Computed values

Task: estimate the r2SCAN+rVV10 result for TlRhO2(OH)2 [C2/c].
Answer: shear modulus 36 GPa and Young's modulus 98 GPa

Task: estimate the r2SCAN+U result for Ba2Bi2O5 [#11].
Answer: shear modulus 22 GPa and Young's modulus 55 GPa

Task: estimate the DFT (r2SCAN) result for BaIrZn [#129].
Answer: shear modulus 18 GPa and Young's modulus 47 GPa

Q: What does DFT (r2SCAN) give for V4Os [#84]?
A: The shear modulus is 89 GPa and the Young's modulus is 237 GPa.